Q: What does r2SCAN+rVV10 give for CaGeTe2 in P4/mmm?
A: The cell volume per atom is 29 Å^3/atom.

Task: estimate the DFT (r2SCAN) result for Cd23Th6 in Fm-3m.
Answer: largest atomic magnetic moment 0.17 Bohr magnetons, spontaneous magnetization 0.04 T, magnitude of the spin polarisation of the Fermi-level density of states 12 % and energy change from FM to the most stable non-FM ordering 9 meV per magnetic atom

Task: estimate the DFT (r2SCAN) result for the (101) Ho2O6S surface in C2/c.
Answer: specific surface energy 0.8 J/m²

Task: estimate the a photodiode's simulation (drift-diffusion, with HSE06's gap and AMSET on r2SCAN's bands) result for FeSbSe in P21/c.
Answer: photodiode f_3dB 1.78 GHz, product of 3 dB bandwidth and QE 1.78 GHz, photodiode saturation current density 320.7 A/cm² and QE at 780 nm 100 %

Task: estimate the r2SCAN+rVV10 result for Ag4Au3Ga in I4/mmm.
Answer: cell volume per atom 17 Å^3/atom

Q: What does time-dependent r2SCAN give for Co2FeSi in Fm-3m?
A: The energy loss at the strongest EEL peak by time-dependent density functional theory is 23.1 eV.

Task: estimate the r2SCAN+rVV10, harmonic result for AuTe4Y5 in I4/m (element: Au).
Answer: frequency of the lowest-lying optic mode at the Brillouin-zone centre (r²SCAN, imaginary taken as negative) 61 cm-1, r2SCAN frequency of the highest-lying Γ phonon before the LO-TO correction 174 cm-1, lowest wavenumber of the cell-doubling phonons calculated with r2SCAN (negative if imaginary) 38 cm-1, frequency of the most unstable phonon mode from r2SCAN (negative, or 0 if all modes are stable) 0 cm-1, highest frequency in the r²SCAN phonon dispersion 176 cm-1 and r²SCAN mean phonon frequency 117 cm-1

Task: estimate the Ziman's formula (on r2SCAN's electron-phonon coupling, with PBEsol's spin-orbit correction) result for GeIr3La4 in Pmm2.
Answer: temperature coefficient of the phonon-limited resistivity at 300 K (r2SCAN, with any spin-orbit correction) 0.342 % per K